Relaxed structures from a DFT study of interstitial Li at the P core of the 90° Shockley partial in GaP (F-43m)

They can include metastable forms and reference structures, such as a clean host or a free molecule. Learned potentials proposed many of the starting structures, and made any amorphous part.

The defect in the dipole's cell (Ga288LiP288, charge -2, net moment 1 μB), relaxed in r2SCAN:
577
Lattice="18.8726 -18.9398 0.0166 21.1277 18.9398 -0.0294 0 0 15.4207" pbc="T T T"
P 19.621 -16.205 0.017
Ga 21.823 -15.385 0.021
P 14.986 -13.113 0.014
P 21.731 -13.022 0.01
Ga 17.237 -12.293 0.014
P 10.536 -9.863 0.022
P 17.244 -9.91 0.01
Ga 19.48 -9.104 0.006
P 19.535 -6.734 0.004
Ga 8.27 -5.871 0.019
P 34.915 -3.658 0.032
P 8.19 -3.51 0.02
Ga 3.688 -2.759 0.027
Ga 17.498 -2.77 -0.003
Ga 30.687 -2.796 0.044
P 36.766 -0.506 0.026
P 17.82 -0.419 -0.003
Ga 1.125 0.377 0.041
P 20.312 2.749 -0.009
P 26.979 2.758 0
Ga 15.993 3.606 -0.007
Ga 22.549 3.555 -0.007
P 16.065 5.948 -0.006
P 22.667 5.916 -0.007
P 29.366 5.899 0.025
Ga 18.272 6.715 -0.011
Ga 24.903 6.712 -0.001
Ga 31.625 6.679 0.007
P 18.301 9.063 -0.009
P 24.949 9.076 -0.004
Ga 13.879 9.84 -0.001
Ga 20.513 9.85 -0.006
Ga 27.183 9.874 0.005
P 13.87 12.184 0.023
P 20.49 12.2 0
P 27.171 12.242 -0.004
Ga 16.075 12.955 0.002
Ga 22.698 13.005 -0.007
P 22.613 15.359 -0.005
Ga 18.215 16.133 0.016
P 3.363 -0.403 0.089
P 30.885 -0.441 0.079
Ga 7.604 0.399 0.053
Ga 29.271 3.518 0.055
Ga 13.383 0.59 0.234
Ga 11.161 0.593 1.298
Li 35.314 0.968 1.269
P 11.78 -3.432 1.792
P 27.66 -0.436 1.849
P 10.54 2.839 1.825
P 16.258 -16.256 1.933
Ga 18.496 -15.419 1.935
P 18.392 -13.052 1.939
P 25.033 -12.971 1.913
Ga 13.877 -12.286 1.949
Ga 20.614 -12.247 1.934
P 13.897 -9.891 1.934
P 20.599 -9.882 1.93
P 27.222 -9.839 1.904
Ga 16.141 -9.093 1.939
Ga 22.816 -9.074 1.926
Ga 29.446 -9.106 1.91
P 29.452 -6.772 1.906
P 16.193 -6.716 1.94
P 22.86 -6.715 1.922
P 9.453 -6.626 1.941
Ga 18.44 -5.93 1.933
Ga 25.081 -5.927 1.912
Ga 11.714 -5.822 1.875
P 18.568 -3.564 1.938
P 25.183 -3.569 1.904
Ga 20.816 -2.761 1.925
Ga 27.402 -2.794 1.896
Ga 33.833 -2.791 1.941
Ga 14.128 -2.706 1.904
P 21.081 -0.403 1.934
Ga 37.901 0.281 1.899
Ga 23.318 0.412 1.915
P 4.061 2.764 1.932
P 17.024 2.751 1.921
P 23.641 2.763 1.927
Ga 32.754 3.434 1.941
Ga 19.237 3.547 1.923
Ga 6.23 3.62 1.894
Ga 25.91 3.554 1.941
Ga 12.703 3.68 1.893
P 32.751 5.841 1.932
P 19.349 5.906 1.918
P 26.017 5.922 1.932
P 12.752 6.008 1.913
Ga 14.97 6.726 1.918
Ga 21.568 6.707 1.922
Ga 8.36 6.761 1.868
P 14.985 9.067 1.922
P 21.616 9.066 1.924
P 28.32 9.084 1.937
Ga 17.196 9.835 1.921
Ga 23.838 9.873 1.924
P 17.179 12.178 1.925
P 23.827 12.235 1.926
Ga 19.376 12.981 1.931
Ga 26.051 13.051 1.928
P 19.299 15.326 1.943
Ga 21.482 16.135 1.928
P 21.244 18.498 1.949
Ga 9.429 -9.022 1.953
Ga 31.639 -5.957 1.963
P 31.638 -3.609 2.02
P 4.851 -3.526 1.963
Ga 7.077 -2.677 1.988
P 14.629 -0.388 1.977
Ga 4.481 0.412 2.002
Ga 16.825 0.387 1.95
P 30.424 2.673 1.988
Ga 28.274 6.696 1.962
P 33.373 -0.521 2.081
P 6.764 -0.32 2.111
Ga 29.913 0.339 2.099
P 11.311 -0.346 3.523
Ga 26.116 -9.097 3.838
P 26.128 -6.758 3.84
P 12.816 -6.643 3.836
Ga 28.351 -6.062 3.832
Ga 21.779 -5.918 3.849
P 28.365 -3.745 3.808
P 21.905 -3.559 3.846
Ga 24.134 -2.762 3.832
Ga 10.764 -2.642 3.772
P 24.393 -0.405 3.83
Ga 26.619 0.376 3.756
Ga 34.579 0.376 3.823
P 34.06 2.731 3.837
P 13.726 2.768 3.81
P 7.27 2.897 3.845
Ga 15.934 3.542 3.841
Ga 36.292 3.543 3.844
Ga 22.549 3.561 3.85
Ga 9.467 3.671 3.771
P 16.033 5.902 3.842
P 22.673 5.924 3.848
P 9.457 6.011 3.791
Ga 18.248 6.684 3.844
Ga 11.664 6.764 3.839
P 18.289 9.037 3.844
P 11.665 9.099 3.838
P 24.969 9.101 3.85
Ga 13.884 9.838 3.845
P 27.227 12.304 3.849
Ga 16.076 12.966 3.846
P 19.622 -16.189 3.88
Ga 21.831 -15.383 3.876
P 15.062 -13.031 3.869
P 21.729 -13.024 3.865
Ga 17.291 -12.241 3.87
Ga 23.934 -12.225 3.854
P 10.546 -9.859 3.875
P 17.275 -9.875 3.863
P 23.905 -9.872 3.852
Ga 19.504 -9.084 3.86
Ga 12.787 -9.04 3.856
P 19.553 -6.72 3.856
Ga 15.083 -5.886 3.867
Ga 8.344 -5.763 3.875
P 34.895 -3.629 3.858
P 15.181 -3.514 3.876
P 8.373 -3.352 3.883
Ga 3.666 -2.762 3.883
Ga 17.472 -2.751 3.867
P 3.349 -0.402 3.893
P 17.798 -0.401 3.923
P 36.83 -0.418 3.875
Ga 1.125 0.397 3.9
Ga 13.521 0.387 3.887
Ga 20.042 0.395 3.885
P 27.039 2.722 3.86
P 20.315 2.752 3.852
Ga 29.372 3.451 3.934
P 29.4 5.856 3.893
Ga 24.908 6.731 3.851
Ga 31.65 6.684 3.858
Ga 20.499 9.842 3.85
Ga 27.208 9.92 3.853
P 13.876 12.177 3.852
P 20.483 12.196 3.856
Ga 22.689 13.003 3.853
P 22.598 15.359 3.861
Ga 18.184 16.152 3.856
Ga 30.501 -2.892 3.966
Ga 7.738 0.595 4.11
P 29.939 -0.593 4.458
Ga 9.955 0.589 5.171
P 27.892 -0.578 5.489
Ga 27.392 -2.882 5.722
P 33.555 -0.448 5.699
P 10.511 2.839 5.682
Ga 12.712 3.59 5.745
Ga 8.361 6.748 5.735
P 16.297 -16.189 5.819
Ga 18.516 -15.39 5.818
P 18.411 -13.025 5.804
P 25.026 -12.972 5.798
Ga 13.935 -12.229 5.798
Ga 20.629 -12.234 5.798
P 13.922 -9.851 5.783
P 20.605 -9.871 5.791
P 27.219 -9.847 5.768
Ga 16.165 -9.072 5.791
Ga 22.82 -9.071 5.78
Ga 29.437 -9.096 5.786
Ga 9.43 -9.018 5.796
P 29.444 -6.759 5.784
P 16.213 -6.705 5.783
P 22.859 -6.715 5.779
P 9.452 -6.626 5.8
Ga 31.66 -6.025 5.803
Ga 18.459 -5.922 5.785
Ga 25.08 -5.942 5.77
Ga 11.713 -5.823 5.783
P 31.643 -3.689 5.833
P 18.591 -3.562 5.781
P 25.171 -3.588 5.764
P 4.828 -3.547 5.8
P 11.767 -3.43 5.781
Ga 20.841 -2.759 5.779
Ga 33.789 -2.825 5.755
Ga 7.04 -2.69 5.794
Ga 14.086 -2.683 5.826
P 21.147 -0.406 5.788
Ga 16.66 0.398 5.84
Ga 23.381 0.411 5.769
Ga 37.843 0.395 5.815
P 4.046 2.771 5.799
P 16.997 2.751 5.777
P 23.652 2.767 5.771
Ga 19.222 3.538 5.772
Ga 32.921 3.539 5.788
Ga 6.226 3.619 5.795
Ga 25.914 3.556 5.754
P 12.74 5.946 5.755
P 19.341 5.899 5.771
P 26.02 5.925 5.771
P 32.826 5.913 5.776
Ga 14.953 6.702 5.767
Ga 21.56 6.703 5.771
Ga 28.273 6.715 5.784
P 14.978 9.048 5.768
P 21.612 9.061 5.774
P 28.319 9.097 5.778
Ga 17.191 9.822 5.767
Ga 23.832 9.867 5.774
P 17.178 12.168 5.761
P 23.82 12.226 5.777
Ga 19.371 12.992 5.777
Ga 26.04 13.037 5.771
P 19.285 15.35 5.783
Ga 21.471 16.163 5.787
P 21.208 18.53 5.807
P 6.502 -0.375 5.872
P 14.37 -0.328 5.947
Ga 4.315 0.405 5.852
P 30.68 2.696 5.851
Ga 31.368 0.39 6.03
P 9.807 -0.369 7.375
Ga 10.416 -2.664 7.621
P 24.553 -0.399 7.63
Ga 26.867 0.399 7.583
Ga 34.569 0.384 7.614
P 27.081 2.753 7.644
Ga 9.481 3.642 7.627
Ga 21.825 -15.38 7.746
P 15.056 -13.029 7.736
P 21.733 -13.016 7.73
Ga 17.287 -12.237 7.735
Ga 23.93 -12.184 7.716
P 17.272 -9.868 7.725
P 10.548 -9.845 7.724
P 23.917 -9.834 7.711
Ga 12.798 -9.061 7.715
Ga 19.504 -9.077 7.721
Ga 26.135 -9.057 7.696
P 12.846 -6.68 7.692
P 19.555 -6.712 7.718
P 26.168 -6.705 7.702
Ga 8.271 -5.867 7.728
Ga 15.106 -5.91 7.714
Ga 21.787 -5.913 7.711
Ga 28.389 -5.945 7.71
P 34.883 -3.661 7.666
P 28.453 -3.584 7.698
P 8.192 -3.507 7.732
P 15.234 -3.548 7.708
P 21.923 -3.549 7.708
Ga 3.685 -2.752 7.742
Ga 17.504 -2.764 7.711
Ga 24.163 -2.748 7.696
P 17.827 -0.413 7.709
P 36.774 -0.434 7.735
Ga 20.059 0.395 7.696
P 34.05 2.723 7.726
P 7.322 2.785 7.701
P 20.31 2.752 7.699
P 13.797 2.891 7.699
Ga 29.386 3.506 7.701
Ga 36.285 3.54 7.73
Ga 15.987 3.611 7.704
Ga 22.546 3.558 7.69
P 22.664 5.918 7.697
P 29.404 5.894 7.695
P 9.451 5.984 7.659
P 16.06 5.952 7.7
Ga 11.662 6.732 7.683
Ga 18.269 6.711 7.697
Ga 24.9 6.714 7.694
Ga 31.654 6.703 7.692
P 11.663 9.072 7.691
P 18.302 9.056 7.694
P 24.95 9.078 7.7
Ga 13.884 9.808 7.7
Ga 20.51 9.856 7.699
Ga 27.182 9.884 7.702
P 13.876 12.144 7.712
P 20.489 12.209 7.701
P 27.172 12.248 7.702
Ga 16.075 12.934 7.681
Ga 22.697 13.015 7.705
P 22.608 15.372 7.71
Ga 18.165 16.138 7.704
P 19.622 -16.187 7.758
Ga 30.685 -2.916 7.815
P 3.339 -0.398 7.815
Ga 1.093 0.392 7.795
Ga 7.608 0.401 7.77
Ga 13.38 0.591 7.947
P 31.276 -0.626 8.206
Ga 11.161 0.593 9.013
P 33.263 -0.635 9.267
P 11.782 -3.431 9.504
P 10.539 2.837 9.538
P 25.032 -12.969 9.629
P 20.606 -9.874 9.648
P 27.216 -9.838 9.622
Ga 22.824 -9.063 9.643
Ga 29.433 -9.103 9.634
P 29.438 -6.765 9.64
P 22.874 -6.704 9.639
P 9.454 -6.623 9.649
Ga 18.447 -5.925 9.646
Ga 25.097 -5.91 9.632
Ga 11.716 -5.819 9.588
P 18.582 -3.559 9.648
P 25.214 -3.549 9.63
Ga 33.807 -2.943 9.602
Ga 20.835 -2.755 9.632
Ga 27.441 -2.773 9.638
Ga 14.13 -2.704 9.616
P 21.143 -0.4 9.615
P 27.731 -0.413 9.593
Ga 23.413 0.403 9.571
P 17.024 2.756 9.629
P 23.66 2.761 9.601
Ga 25.926 3.542 9.587
Ga 32.745 3.46 9.621
Ga 6.231 3.622 9.61
Ga 19.237 3.55 9.63
Ga 12.701 3.678 9.606
P 19.348 5.909 9.628
P 26.025 5.915 9.607
P 32.751 5.859 9.615
P 12.752 6.005 9.627
Ga 14.97 6.719 9.63
Ga 21.568 6.708 9.627
Ga 28.274 6.714 9.62
Ga 8.358 6.761 9.585
P 14.985 9.057 9.634
P 21.615 9.068 9.628
P 28.319 9.096 9.624
Ga 17.197 9.823 9.621
Ga 23.838 9.872 9.629
P 17.179 12.163 9.609
P 23.826 12.234 9.633
Ga 19.37 12.983 9.625
Ga 26.05 13.049 9.636
P 19.282 15.331 9.623
Ga 21.459 16.157 9.632
P 16.266 -16.236 9.69
Ga 18.487 -15.409 9.688
P 18.395 -13.043 9.664
Ga 13.883 -12.284 9.664
Ga 20.617 -12.239 9.658
P 13.9 -9.888 9.652
Ga 16.144 -9.089 9.655
Ga 9.43 -9.016 9.654
P 16.198 -6.712 9.655
Ga 31.662 -6.089 9.682
P 31.658 -3.775 9.73
P 4.85 -3.527 9.672
Ga 7.077 -2.678 9.7
P 14.631 -0.387 9.686
Ga 37.717 0.334 9.741
Ga 4.479 0.412 9.716
Ga 16.825 0.391 9.658
P 30.406 2.721 9.671
P 4.065 2.765 9.651
P 21.119 18.51 9.661
P 6.763 -0.321 9.823
Ga 29.929 0.394 9.813
P 11.316 -0.348 11.236
P 12.815 -6.646 11.548
P 34.931 -3.681 11.524
Ga 10.764 -2.643 11.483
P 24.41 -0.394 11.53
Ga 33.134 0.285 11.51
Ga 26.637 0.423 11.509
P 33.788 2.613 11.549
P 13.73 2.766 11.521
P 26.987 2.769 11.542
Ga 22.565 3.554 11.541
Ga 9.469 3.671 11.483
P 22.68 5.919 11.548
P 9.458 6.01 11.503
Ga 24.918 6.718 11.544
Ga 31.628 6.69 11.547
Ga 16.086 12.929 11.535
P 19.629 -16.197 11.601
Ga 21.832 -15.381 11.595
P 14.982 -13.151 11.587
P 21.734 -13.019 11.582
Ga 17.227 -12.304 11.585
Ga 23.94 -12.209 11.57
P 10.539 -9.856 11.578
P 17.246 -9.92 11.577
P 23.923 -9.849 11.567
Ga 19.482 -9.107 11.573
Ga 26.136 -9.054 11.555
Ga 12.781 -9.045 11.569
P 19.545 -6.736 11.568
P 26.172 -6.7 11.56
Ga 15.081 -5.889 11.579
Ga 21.775 -5.922 11.563
Ga 28.392 -5.935 11.568
Ga 8.343 -5.768 11.585
P 21.911 -3.559 11.557
P 28.473 -3.578 11.572
P 15.183 -3.516 11.586
P 8.373 -3.356 11.592
Ga 3.656 -2.766 11.587
Ga 17.474 -2.751 11.571
Ga 24.144 -2.752 11.553
Ga 30.687 -2.814 11.636
P 3.327 -0.407 11.587
P 17.814 -0.4 11.618
Ga 1.09 0.379 11.585
Ga 13.524 0.386 11.597
Ga 20.065 0.393 11.566
P 20.326 2.751 11.551
P 7.274 2.896 11.557
Ga 36.147 3.368 11.57
Ga 15.938 3.543 11.553
Ga 29.267 3.556 11.579
P 16.035 5.904 11.557
P 29.365 5.924 11.565
Ga 18.249 6.688 11.556
Ga 11.663 6.761 11.552
P 18.286 9.043 11.555
P 11.665 9.095 11.552
P 24.971 9.091 11.551
Ga 13.891 9.81 11.573
Ga 20.498 9.842 11.555
Ga 27.209 9.911 11.556
P 13.892 12.138 11.59
P 20.475 12.195 11.556
P 27.226 12.297 11.556
Ga 22.683 13.002 11.558
P 22.586 15.356 11.558
Ga 18.222 16.136 11.571
P 30.891 -0.452 11.732
P 36.66 -0.514 11.663
Ga 7.745 0.593 11.817
Ga 9.958 0.589 12.879
P 34.277 -0.567 13.341
P 10.515 2.838 13.392
Ga 8.367 6.76 13.444
P 16.246 -16.285 13.511
Ga 18.462 -15.426 13.515
P 18.381 -13.059 13.511
P 25.034 -12.966 13.507
Ga 13.858 -12.304 13.499
Ga 20.606 -12.249 13.506
P 13.89 -9.906 13.492
P 20.596 -9.883 13.5
P 27.231 -9.831 13.477
Ga 16.134 -9.109 13.499
Ga 22.815 -9.068 13.49
Ga 29.447 -9.068 13.49
Ga 9.427 -9.027 13.51
P 16.197 -6.733 13.492
P 22.863 -6.708 13.49
P 29.47 -6.724 13.492
P 9.45 -6.632 13.511
Ga 31.688 -5.974 13.522
Ga 18.442 -5.939 13.492
Ga 25.085 -5.91 13.484
Ga 11.71 -5.825 13.493
P 4.825 -3.555 13.504
P 18.579 -3.575 13.486
P 25.195 -3.552 13.485
P 31.734 -3.631 13.546
P 11.767 -3.432 13.491
Ga 33.937 -2.861 13.477
Ga 20.826 -2.767 13.482
Ga 27.417 -2.761 13.489
Ga 7.037 -2.695 13.5
Ga 14.087 -2.684 13.534
P 21.126 -0.412 13.485
P 27.628 -0.402 13.455
Ga 37.799 0.281 13.533
Ga 4.317 0.4 13.54
Ga 16.672 0.396 13.541
Ga 23.351 0.412 13.465
P 30.334 2.729 13.523
P 4.057 2.768 13.506
P 17.007 2.75 13.486
P 23.639 2.766 13.48
Ga 19.234 3.537 13.478
Ga 32.656 3.467 13.462
Ga 6.233 3.624 13.504
Ga 12.716 3.587 13.456
Ga 25.893 3.567 13.482
P 12.744 5.943 13.465
P 19.347 5.9 13.481
P 26.012 5.932 13.485
P 32.722 5.859 13.483
Ga 14.957 6.7 13.487
Ga 21.57 6.698 13.478
Ga 28.262 6.719 13.504
P 14.981 9.045 13.499
P 21.612 9.058 13.482
P 28.313 9.098 13.493
Ga 17.189 9.831 13.484
Ga 23.836 9.857 13.481
P 17.169 12.176 13.485
P 23.817 12.217 13.481
Ga 19.373 12.971 13.492
Ga 26.039 13.028 13.48
P 19.293 15.308 13.502
Ga 21.467 16.15 13.493
P 21.205 18.51 13.5
P 6.503 -0.379 13.57
Ga 29.841 0.392 13.606
P 14.378 -0.329 13.653
P 9.805 -0.37 15.082
Ga 10.414 -2.665 15.329
Ga 33.185 0.241 15.286
Ga 9.484 3.643 15.335
Ga 23.929 -12.185 15.421
P 23.917 -9.835 15.417
Ga 12.785 -9.076 15.42
Ga 26.135 -9.053 15.402
P 12.839 -6.691 15.399
P 26.17 -6.702 15.406
Ga 15.098 -5.919 15.421
Ga 21.766 -5.928 15.418
Ga 28.389 -5.934 15.412
P 15.228 -3.555 15.416
P 21.89 -3.564 15.416
P 28.475 -3.582 15.403
Ga 24.119 -2.755 15.406
P 24.372 -0.396 15.408
Ga 20.049 0.393 15.404
Ga 26.599 0.412 15.377
P 33.799 2.638 15.386
P 7.326 2.785 15.409
P 13.801 2.89 15.409
Ga 36.183 3.435 15.373
P 9.455 5.986 15.365
Ga 11.666 6.735 15.387
P 11.669 9.075 15.39
